DFT results

We ran r2SCAN+rVV10 on K₆OBr₂Cl₂ (C2/m) and found that its electron occupation of the 3p subshell per potassium atom is 6.0, its barycentre of the filled part of the K 3p band referenced to the valence band edge Ev is -13.63 eV, its electron occupation of the 2p subshell per oxygen atom is 5.4, its barycentre of the filled part of the O 2p band referenced to the valence band edge Ev is -0.06 eV, its electron occupation of the 4p subshell per bromine atom is 5.7 and its barycentre of the filled part of the Br 4p band referenced to the valence band edge Ev is -2.92 eV. We ran r2SCAN+rVV10 on Tl₃Nd₂DyS₆ (C2/m) and found that its electron occupation of the 6s subshell per thallium atom is 1.9, its barycentre of the filled part of the Tl 6s band referenced to the valence band edge Ev is -4.52 eV, its electron occupation of the 6p subshell per thallium atom is 0.9, its electron occupation of the 5d subshell per neodymium atom is 1.8, its electron occupation of the 5d subshell per dysprosium atom is 1.8 and its electron occupation of the 3p subshell per sulfur atom is 4.7. We ran r2SCAN on MgRuB₂ (Pnma) and found that its electron occupation of the 4d subshell per ruthenium atom is 7.3, its band center ε_4d − EF of occupied Ru states is -3.28 eV, its electron occupation of the 2p subshell per boron atom is 2.7 and its band center ε_2p − EF of occupied B states is -4.65 eV. We ran r2SCAN on La₂Au₃GaGe₄ (P4̄m2) and found that its electron occupation of the 4p subshell per germanium atom is 2.9 and its band center ε_4p − EF of occupied Ge states is -3.77 eV. When La₆Ge₂PS₃ (C2/m) is calculated with r2SCAN+rVV10, the electron occupation of the 5d subshell per lanthanum atom is 1.9, the electron occupation of the 4f subshell per lanthanum atom is 0.2, the band center ε_4f − EF of occupied La states is -1.97 eV, the electron occupation of the 4s subshell per germanium atom is 1.3, the band center ε_4s − EF of occupied Ge states is -7.42 eV and the electron occupation of the 4p subshell per germanium atom is 3.0. We ran r2SCAN on Zr₅TaSi₄ (P4/m) and found that its electron occupation of the 4d subshell per zirconium atom is 3.2, its band center ε_4d − EF of occupied Zr states is -1.88 eV, its electron occupation of the 5d subshell per tantalum atom is 4.0, its band center ε_5d − EF of occupied Ta states is -1.62 eV, its electron occupation of the 3p subshell per silicon atom is 3.0 and its band center ε_3p − EF of occupied Si states is -3.07 eV. When AgAu₄Zn₃ (I4/mmm) is calculated with r2SCAN, the electron occupation of the 4d subshell per silver atom is 9.9, the band center ε_4d − EF of occupied Ag states is -4.93 eV, the electron occupation of the 5d subshell per gold atom is 9.8, the band center ε_5d − EF of occupied Au states is -4.92 eV, the electron occupation of the 3d subshell per zinc atom is 10 and the band center ε_3d − EF of occupied Zn states is -7.82 eV. When C₁₂H₃₂Au₂Cl₈N₂O₆ (P1̄) is calculated with r2SCAN+rVV10, the electron occupation of the 2p subshell per nitrogen atom is 3.6, the barycentre of the filled part of the N 2p band referenced to the valence band edge Ev is -7.04 eV, the electron occupation of the 1s subshell per hydrogen atom is 0.6, the barycentre of the filled part of the H 1s band referenced to the valence band edge Ev is -5.21 eV, the electron occupation of the 5d subshell per gold atom is 9.0 and the barycentre of the filled part of the Au 5d band referenced to the valence band edge Ev is -4.01 eV. We ran r2SCAN on Ba₂In₂O₅ (barium indate) (Pmm2) and found that its electron occupation of the 2p subshell per oxygen atom is 5.1 and its barycentre of the filled part of the O 2p band referenced to the valence band edge Ev is -1.96 eV. When Ti₄Ni₁₅Cu (P4/mmm) is calculated with r2SCAN, the electron occupation of the 3d subshell per titanium atom is 3.0, the band center ε_3d − EF of occupied Ti states is -2.86 eV, the electron occupation of the 3d subshell per nickel atom is 8.8, the band center ε_3d − EF of occupied Ni states is -2.15 eV, the electron occupation of the 3d subshell per copper atom is 9.7 and the band center ε_3d − EF of occupied Cu states is -2.78 eV. When ScRuGe (P-62m) is calculated with r2SCAN, the electron occupation of the 3d subshell per scandium atom is 1.9, the band center ε_3d − EF of occupied Sc states is -2.28 eV, the electron occupation of the 4d subshell per ruthenium atom is 7.4, the band center ε_4d − EF of occupied Ru states is -2.43 eV, the electron occupation of the 4s subshell per germanium atom is 1.3 and the band center ε_4s − EF of occupied Ge states is -9.40 eV. We ran r2SCAN on VO2F (P1) and found that its electron occupation of the 3d subshell per vanadium atom is 2.8, its barycentre of the filled part of the V 3d band referenced to the valence band edge Ev is -3.68 eV, its electron occupation of the 2p subshell per oxygen atom is 4.6, its barycentre of the filled part of the O 2p band referenced to the valence band edge Ev is -2.54 eV, its electron occupation of the 2p subshell per fluorine atom is 5.5 and its barycentre of the filled part of the F 2p band referenced to the valence band edge Ev is -4.23 eV. We ran r2SCAN+U on Ag₂CuF₆ (P2₁/c) and found that its electron occupation of the 4d subshell per silver atom is 9.3, its barycentre of the filled part of the Ag 4d band referenced to the valence band edge Ev is -2.33 eV, its electron occupation of the 3d subshell per copper atom is 9.1, its barycentre of the filled part of the Cu 3d band referenced to the valence band edge Ev is -3.10 eV, its electron occupation of the 2p subshell per fluorine atom is 5.7 and its barycentre of the filled part of the F 2p band referenced to the valence band edge Ev is -3.38 eV. When V₃P₆O₂₀ (C222₁) is calculated with r2SCAN+U, the electron occupation of the 3d subshell per vanadium atom is 3.0, the barycentre of the filled part of the V 3d band referenced to the valence band edge Ev is -3.02 eV, the electron occupation of the 3p subshell per phosphorus atom is 1.0, the barycentre of the filled part of the P 3p band referenced to the valence band edge Ev is -6.90 eV, the electron occupation of the 2p subshell per oxygen atom is 4.9 and the barycentre of the filled part of the O 2p band referenced to the valence band edge Ev is -4.64 eV. When La₄Ir₂Pd (C2/m) is calculated with r2SCAN, the electron occupation of the 4d subshell per palladium atom is 9.3 and the band center ε_4d − EF of occupied Pd states is -3.37 eV. We ran r2SCAN+U on MgFeAlO₄ (P4₁22) and found that its electron occupation of the 3d subshell per iron atom is 5.6, its barycentre of the filled part of the Fe 3d band referenced to the valence band edge Ev is -5.70 eV, its electron occupation of the 3p subshell per aluminum atom is 0.7, its barycentre of the filled part of the Al 3p band referenced to the valence band edge Ev is -3.85 eV, its electron occupation of the 2p subshell per oxygen atom is 5.3 and its barycentre of the filled part of the O 2p band referenced to the valence band edge Ev is -2.75 eV. When YSnBi (Cmcm) is calculated with r2SCAN+rVV10, the electron occupation of the 6s subshell per bismuth atom is 1.8, the band center ε_6s − EF of occupied Bi states is -11.08 eV, the electron occupation of the 6p subshell per bismuth atom is 3.3 and the band center ε_6p − EF of occupied Bi states is -2.95 eV. When PdAgSb6 (C2/m) is calculated with r2SCAN+rVV10, the electron occupation of the 5p subshell per antimony atom is 3.3 and the band center ε_5p − EF of occupied Sb states is -3.24 eV. We ran r2SCAN on Pa3PuN7 (Cmcm) and found that its electron occupation of the 6d subshell per protactinium atom is 1.8, its barycentre of the filled part of the Pa 6d band referenced to the valence band edge Ev is -3.63 eV, its electron occupation of the 5f subshell per protactinium atom is 1.5, its barycentre of the filled part of the Pa 5f band referenced to the valence band edge Ev is -2.06 eV, its electron occupation of the 6d subshell per plutonium atom is 1.7 and its barycentre of the filled part of the Pu 6d band referenced to the valence band edge Ev is -3.68 eV. When AgIn₃Sn₂ (Cmmm) is calculated with r2SCAN, the electron occupation of the 5s subshell per tin atom is 1.6, the band center ε_5s − EF of occupied Sn states is -6.68 eV, the electron occupation of the 5p subshell per tin atom is 2.4 and the band center ε_5p − EF of occupied Sn states is -3.22 eV. When Hf₄Rh₂In₅ (P2/m) is calculated with r2SCAN, the electron occupation of the 5d subshell per hafnium atom is 3.0, the band center ε_5d − EF of occupied Hf states is -2.54 eV, the electron occupation of the 4d subshell per rhodium atom is 8.2, the band center ε_4d − EF of occupied Rh states is -3.38 eV, the electron occupation of the 5s subshell per indium atom is 1.1 and the band center ε_5s − EF of occupied In states is -5.99 eV. We ran r2SCAN on Pd₆GaSn (P4/mmm) and found that its electron occupation of the 5s subshell per tin atom is 1.4, its band center ε_5s − EF of occupied Sn states is -7.55 eV, its electron occupation of the 5p subshell per tin atom is 2.4 and its band center ε_5p − EF of occupied Sn states is -4.19 eV. When VNi₄Ga (C2/m) is calculated with r2SCAN, the electron occupation of the 3d subshell per vanadium atom is 3.9, the band center ε_3d − EF of occupied V states is -2.53 eV, the electron occupation of the 3d subshell per nickel atom is 8.8, the band center ε_3d − EF of occupied Ni states is -2.14 eV, the electron occupation of the 4s subshell per gallium atom is 1.3 and the band center ε_4s − EF of occupied Ga states is -7.77 eV. We ran r2SCAN on NbPtGa (P-6m2) and found that its electron occupation of the 4d subshell per niobium atom is 4.2, its band center ε_4d − EF of occupied Nb states is -2.72 eV, its electron occupation of the 5d subshell per platinum atom is 8.8, its band center ε_5d − EF of occupied Pt states is -4.41 eV, its electron occupation of the 4s subshell per gallium atom is 1.1 and its band center ε_4s − EF of occupied Ga states is -7.44 eV. When MgMnV(PO4)2F2 (P1) is calculated with r2SCAN+U, the electron occupation of the 3d subshell per manganese atom is 4.8, the barycentre of the filled part of the Mn 3d band referenced to the valence band edge Ev is -4.35 eV, the electron occupation of the 3d subshell per vanadium atom is 3.0, the barycentre of the filled part of the V 3d band referenced to the valence band edge Ev is -2.46 eV, the electron occupation of the 3p subshell per phosphorus atom is 1.0 and the barycentre of the filled part of the P 3p band referenced to the valence band edge Ev is -6.76 eV. We ran r2SCAN+U on Li₄MnFe₃(BO₃)₄ (P1) and found that its electron occupation of the 3d subshell per manganese atom is 5.2, its barycentre of the filled part of the Mn 3d band referenced to the valence band edge Ev is -2.77 eV, its electron occupation of the 3d subshell per iron atom is 6.2, its barycentre of the filled part of the Fe 3d band referenced to the valence band edge Ev is -3.46 eV, its electron occupation of the 2p subshell per boron atom is 1.0 and its barycentre of the filled part of the B 2p band referenced to the valence band edge Ev is -6.23 eV. When Mn₆Ni₁₆P₇ (Fm3̄m) is calculated with r2SCAN, the electron occupation of the 3d subshell per manganese atom is 5.6, the band center ε_3d − EF of occupied Mn states is -3.28 eV, the electron occupation of the 3d subshell per nickel atom is 8.9, the band center ε_3d − EF of occupied Ni states is -2.59 eV, the electron occupation of the 3p subshell per phosphorus atom is 3.9 and the band center ε_3p − EF of occupied P states is -6.08 eV. When Ta₁₀Nb (C2/m) is calculated with r2SCAN, the electron occupation of the 5d subshell per tantalum atom is 4.0, the band center ε_5d − EF of occupied Ta states is -1.71 eV, the electron occupation of the 4d subshell per niobium atom is 4.4 and the band center ε_4d − EF of occupied Nb states is -1.67 eV. When Y₂Pd₃AlGe₄ (P4̄m2) is calculated with r2SCAN, the electron occupation of the 4d subshell per yttrium atom is 2.0, the band center ε_4d − EF of occupied Y states is -2.73 eV, the electron occupation of the 4d subshell per palladium atom is 9.3, the band center ε_4d − EF of occupied Pd states is -3.92 eV, the electron occupation of the 3p subshell per aluminum atom is 2.1 and the band center ε_3p − EF of occupied Al states is -4.65 eV. We ran r2SCAN on Ti₅Zn₂Sn (I4/mmm) and found that its electron occupation of the 3d subshell per titanium atom is 3.0, its band center ε_3d − EF of occupied Ti states is -1.38 eV, its electron occupation of the 3d subshell per zinc atom is 9.9, its band center ε_3d − EF of occupied Zn states is -7.27 eV, its electron occupation of the 5s subshell per tin atom is 1.4 and its band center ε_5s − EF of occupied Sn states is -8.35 eV. When YNb₆Sn₆ (Immm) is calculated with r2SCAN, the electron occupation of the 4d subshell per yttrium atom is 2.2, the band center ε_4d − EF of occupied Y states is -2.08 eV, the electron occupation of the 4d subshell per niobium atom is 4.3, the band center ε_4d − EF of occupied Nb states is -2.02 eV, the electron occupation of the 5s subshell per tin atom is 1.3 and the band center ε_5s − EF of occupied Sn states is -7.68 eV. When NaLi₂CuS₂ (Ibam) is calculated with r2SCAN, the electron occupation of the 3d subshell per copper atom is 9.7, the barycentre of the filled part of the Cu 3d band referenced to the valence band edge Ev is -1.28 eV, the electron occupation of the 3p subshell per sulfur atom is 5.3 and the barycentre of the filled part of the S 3p band referenced to the valence band edge Ev is -2.37 eV.